r2SCAN gives Ba2O6RuTa(211) [Fm-3m] a surface energy of 1.42 J/m2.

r2SCAN predicts that the (111) surface of In2O3 [Pbcn] has a surface energy of 1.47 J/m2.

r2SCAN predicts that the (112) surface of SrPd2As2 [I4/mmm] has a surface energy of 0.69 J/m2.

r2SCAN predicts that Ba4F17Y3(11-20) [R-3] has a surface energy of 0.61 J/m2.